PET-OMat-S (machine-learned potential) predicts that Pt₂B (No. 194) (+0.75% isotropic strain within the (0001) plane) has a V/N of 13.1 Å³ per atom.